First-principles data

## amorphous HfO2 surface bearing 6.7 OH groups per nm², reaction [C6H6N]* + HfCp(OMe)3 → OMe* + [C6H6N]Hf(C5H5)(OMe)2 (HfCp(OMe)3 = (cyclopentadienyl)trimethoxohafnium) at a full inhibitor layer of aniline (bound by aniline + OH* → C6H6N* + H2O; 4.2 per nm²), less one molecule per cell,, 1.19 nm² cell
HSE06-D3(BJ)//r2SCAN+rVV10 results
remark: not checked against measurements; from a constrained structure, not a true saddle; one patch of a glass that a learned potential made; the products lie above the transition state
transition-state energy (relative to the separated reactants): 0.05 eV

## OH-terminated a-WO3 (4.1 OH/nm²) as a model for tungsten native oxide, reaction MoCl5 → MoCl4* + Cl* at a full inhibitor layer of ethanol (bound by EtOH + OH* → C2H5O* + H2O; 3.4 per nm²), less one molecule per cell,, 1.46 nm² cell
optB88-vdW//r2SCAN+rVV10 results
remark: not checked against measurements; a lower path may exist; one patch of a glass that a learned potential made; the top may be a constrained point on the way into the layer
transition-state energy (relative to the separated reactants): -0.80 eV
activation barrier (from the adsorbed state): 0.31 eV
shift of the transition-state energy by the inhibitor (inhibited less uninhibited surface, each at its best site): 0.02 eV

## bare TiN(100), reaction Mo(cht)(CO)3 → C10H7MoO3* + H* (by C-H scission, on the surface's metal atoms; Mo(cht)(CO)3 = tricarbonyl(cycloheptatriene)molybdenum) at a full inhibitor layer of acetylacetone (enol) (bound by Hacac → C5H7O2* + ½ H2; 3.4 per nm²), less one molecule per cell,, 1.78 nm² cell
r2SCAN+rVV10 results
remark: not checked against measurements; an unconfirmed saddle
transition-state energy (relative to the separated reactants): 1.62 eV
activation barrier (from the adsorbed state): 2.45 eV
shift of the transition-state energy by the inhibitor (inhibited less uninhibited surface, each at its best site): 2.34 eV

## wurtzite CoO(0001) with 5.7 bridging OH per nm² (a model of cobalt's native oxide), reaction C3H9OSi* + H2 → C3H10OSi + H* at a full inhibitor layer of (dimethylamino)trimethylsilane (bound by SiMe3(NMe2) + H* → SiC3H9* + C2H7N; 2.8 per nm²), 1.40 nm² cell
optB88-vdW//r2SCAN+rVV10 results
remark: r2SCAN+rVV10 missed its lab check on layers' densities and losses; this method nearly closes the oxide's gap
transition-state energy (relative to the separated reactants): 0.63 eV
largest barrier from a minimum on the path itself: 0.48 eV
reaction energy (from the separated reactants to the adsorbed products): 0.48 eV
reaction energy (from the separated reactants to the separated products): 1.59 eV
desorption energy of the gaseous product: 1.10 eV

## bare Cu(111), reaction [C9H16N2]* + Ru(tmm)(CO)3 → [C9H16N2]Ru(tmm)(CO)2* + CO (Ru(tmm)(CO)3 = tricarbonyl(trimethylenemethane)ruthenium) at a full inhibitor layer of 1,3-diisopropylimidazol-2-ylidene (bound by IiPr → IiPr*; 1.3 per nm²), 1.48 nm² cell
rev-vdW-DF2//r2SCAN+rVV10 results
remark: not checked against measurements; from a constrained structure, not a true saddle
transition-state energy (relative to the separated reactants): 3.55 eV
activation barrier (from the adsorbed state): 3.95 eV

## amorphous Al2O3 surface bearing 7.2 OH groups per nm², reaction WOCl4 → WOCl3* + Cl* at a full inhibitor layer of aniline (bound by aniline + OH* → C6H6N* + H2O; 4.5 per nm²), less one molecule per cell,, 1.11 nm² cell
HSE06-D3(BJ)//r2SCAN+rVV10 results
remark: not checked against measurements; from a constrained structure, not a true saddle; one patch of a glass that a learned potential made; the slab has a lower form
transition-state energy (relative to the separated reactants): 1.15 eV
shift of the transition-state energy by the inhibitor (inhibited less uninhibited surface, each at its best site): 2.50 eV

## amorphous SiO2 surface bearing 4.1 OH groups per nm², reaction O-[C3H9Si]* + Cu(hfac)2 → O-Cu(hfac)* + [C3H9Si]hfac (Cu(hfac)2 = bis(hexafluoroacetylacetonato)copper) at a full inhibitor layer of (dimethylamino)trimethylsilane (bound by SiMe3(NMe2) + H* → SiC3H9* + C2H7N; 2.8 per nm²), 1.45 nm² cell
HSE06-D3(BJ)//r2SCAN+rVV10 results
remark: not checked against measurements; one patch of a glass that a learned potential made; the slab has a lower form
transition-state energy (relative to the separated reactants): 2.10 eV
reaction energy (from the separated reactants to the adsorbed products): 1.14 eV
reaction energy (from the separated reactants to the separated products): 0.94 eV

## clean Ru(0001), reaction [C4H7O2]* + Ru(tmm)(CO)3 → [C4H7O2]Ru(tmm)(CO)2* + CO (Ru(tmm)(CO)3 = tricarbonyl(trimethylenemethane)ruthenium) at a full inhibitor layer of butanoic acid (bound by nPrCOOH → C4H7O2* + ½ H2; 6.3 per nm²), less one molecule per cell,, 1.57 nm² cell
rev-vdW-DF2//r2SCAN+rVV10 results
remark: not checked against measurements; from a constrained structure, not a true saddle
transition-state energy (relative to the separated reactants): 5.13 eV
activation barrier (from the adsorbed state): 5.42 eV

## clean Rh(111), reaction MoO2Cl2 → MoOCl2* + O* at a full inhibitor layer of (dimethylamino)trimethylsilane (bound by SiMe3(NMe2) → SiC5H14N* + ½ H2; 2.0 per nm²), 0.99 nm² cell
optB88-vdW//r2SCAN+rVV10 results
remark: not checked against measurements; its electronic state is in doubt; r2SCAN+rVV10's magnetism here may be an artefact; the inhibitors move aside, over an unknown barrier
transition-state energy (relative to the separated reactants): -0.42 eV
activation barrier (from the adsorbed state): 1.30 eV
shift of the transition-state energy by the inhibitor (inhibited less uninhibited surface, each at its best site): 0.62 eV
reaction energy (from the separated reactants to the adsorbed products): -1.29 eV

## distorted cubic TaN(100), bare, reaction [C4H12NSi]* + Ta(NMe2)5 → NMe2* + [C4H12NSi]Ta(NMe2)4* (Ta(NMe2)5 = pentakis(dimethylamido)tantalum) at a full inhibitor layer of bis(dimethylamino)dimethylsilane (bound by SiMe2(NMe2)2 → SiC4H12N* + C2H6N*; 1.3 per nm²), 1.54 nm² cell
rev-vdW-DF2//r2SCAN+rVV10 results
remark: not checked against measurements; from a constrained structure, not a true saddle; its electronic state is in doubt; the ideal slab's distortion is peculiar to this cell
transition-state energy (relative to the separated reactants): 4.99 eV
activation barrier (from the adsorbed state): 5.74 eV

## bare Co(0001), reaction MoCl5 → MoCl5* (between the inhibitors) at a full inhibitor layer of butanal (bound by butanal → C4H7O* + ½ H2; 6.1 per nm²), less one molecule per cell,, 1.47 nm² cell
rev-vdW-DF2//r2SCAN+rVV10 results
remark: not checked against measurements; the inhibitors move aside, over an unknown barrier; the reference layer relaxed to a lower form; the top may be a constrained point on the way into the layer
transition-state energy (relative to the separated reactants): -0.50 eV

## clean W(110), reaction [C6H5N]H* + HfCl4 → [C6H5N]HfCl3* + HCl at a full inhibitor layer of aniline (bound by aniline → C6H6N* + ½ H2; 2.7 per nm²), less one molecule per cell,, 1.48 nm² cell
optB88-vdW//r2SCAN+rVV10 results
remark: not checked against measurements; from a constrained structure, not a true saddle
transition-state energy (relative to the separated reactants): -1.17 eV
activation barrier (from the adsorbed state): 1.16 eV

## OH-terminated hexagonal La2O3(0001) at a coverage of 10.0 OH nm⁻², reaction MoO2Cl2 → MoO2Cl* + Cl* at a full inhibitor layer of aniline (bound by aniline + OH* → C6H6N* + H2O; 3.3 per nm²), less one molecule per cell,, 1.20 nm² cell
optB88-vdW//r2SCAN+rVV10 results
remark: not checked against measurements; from a constrained structure, not a true saddle; the slab has a lower form; the surface has many forms, and lower ones may exist
transition-state energy (relative to the separated reactants): -1.30 eV
activation barrier (from the adsorbed state): 0.34 eV
shift of the transition-state energy by the inhibitor (inhibited less uninhibited surface, each at its best site): 1.53 eV

## amorphous MoO3 slab with a surface OH density of 4.1 per nm², modeling the native oxide on molybdenum, reaction Ru(tmm)(CO)3 → Ru(tmm)(CO)2* + CO (Ru(tmm)(CO)3 = tricarbonyl(trimethylenemethane)ruthenium) at a full inhibitor layer of butylphosphonic acid (bound by BuPO3H2 + OH* → PC4H10O3* + H2O; 3.4 per nm²), less one molecule per cell,, 1.46 nm² cell
rev-vdW-DF2//r2SCAN+rVV10 results
remark: not checked against measurements; a structure isn't fully relaxed; from a constrained structure, not a true saddle; one patch of a glass that a learned potential made; the reference layer relaxed to a lower form
transition-state energy (relative to the separated reactants): 1.85 eV
activation barrier (from the adsorbed state): 2.40 eV
shift of the transition-state energy by the inhibitor (inhibited less uninhibited surface, each at its best site): 0.99 eV

## amorphous Si3N4 with 4.3 NH2 and 4.3 NH per nm², reaction [C2H4S2]H* + Hf(NMe2)4 → [C2H4S2]Hf(NMe2)3* + HNMe2 (Hf(NMe2)4 = tetrakis(dimethylamido)hafnium) at a full inhibitor layer of 1,2-ethanedithiol (bound by ethanedithiol + NH2* → C2H5S2* + NH3; 3.4 per nm²), 1.16 nm² cell
ωB97M-V//r2SCAN+rVV10 results
remark: not checked against measurements; its edge-sharing tetrahedra may be unusually reactive; one patch of a glass that a learned potential made; the reference layer relaxed to a lower form; the slab has a lower form; the top may be a constrained point on the way into the layer
transition-state energy (relative to the separated reactants): -0.65 eV
activation barrier (from the adsorbed state): 0.25 eV

## (NH2 + H)/Si(100)-(2×1) (1 NH2 and 1 H per dimer, all NH2 on the same side of the row), reaction N-H* + Hf(NMe2)4 → N-Hf(NMe2)3* + HNMe2 (Hf(NMe2)4 = tetrakis(dimethylamido)hafnium) at a full inhibitor layer of butanethiol (bound by BuSH + NH2* → C4H9S* + NH3; 3.4 per nm²), less one molecule per cell,, 1.18 nm² cell
optB88-vdW//r2SCAN+rVV10 results
remark: not checked against measurements; an unconfirmed saddle
transition-state energy (relative to the separated reactants): -0.22 eV
activation barrier (from the adsorbed state): 0.94 eV

## bare tetragonal W2N(001), of the β-Mo2N type, reaction Ru(EtCp)2 → C14H17Ru* + H* (by C-H scission, on the surface's metal atoms; Ru(EtCp)2 = bis(ethylcyclopentadienyl)ruthenium), 1.46 nm² cell
RPBE//r2SCAN+rVV10 results
remark: r2SCAN+rVV10 missed its lab check on barriers; crowded by its periodic images; its electronic state is in doubt; the slab has a lower form
transition-state energy (relative to the separated reactants): -0.13 eV

## hydroxylated w-ZnO(0001) with 5.6 bridging OH nm⁻², reaction O-[C3H9Si]* + HfCl4 → O-HfCl3* + [C3H9Si]Cl at a full inhibitor layer of (dimethylamino)trimethylsilane (bound by SiMe3(NMe2) + H* → SiC3H9* + C2H7N; 2.8 per nm²), 1.44 nm² cell
r2SCAN+rVV10 results
remark: not checked against measurements; the polar slab has an unscreened field; the top may be a constrained point on the way into the layer
transition-state energy (relative to the separated reactants): 0.09 eV

## monoclinic ZrO2(-111), hydroxylated (4.5 bridging OH per nm²), reaction Ru(acac)2(CO)2 → Ru(acac)(CO)2* + acac* (Ru(acac)2(CO)2 = bis(acetylacetonato)dicarbonylruthenium), 1.33 nm² cell
optB88-vdW//r2SCAN+rVV10 results
remark: r2SCAN+rVV10 missed its lab check on barriers; a higher saddle may lie on the way
transition-state energy (relative to the separated reactants): -0.71 eV

## clean Mo(110), reaction Si(OH)(OtBu)3 → Si(OtBu)3* + OH* (Si(OH)(OtBu)3 = tris(tert-butoxy)(hydroxy)silane) at a full inhibitor layer of (dimethylamino)trimethylsilane (bound by SiMe3(NMe2) → SiC5H14N* + ½ H2; 2.0 per nm²), less one molecule per cell,, 1.54 nm² cell
rev-vdW-DF2//r2SCAN+rVV10 results
remark: not checked against measurements; from a constrained structure, not a true saddle
transition-state energy (relative to the separated reactants): 0.00 eV
activation barrier (from the adsorbed state): 1.03 eV
shift of the transition-state energy by the inhibitor (inhibited less uninhibited surface, each at its best site): 1.58 eV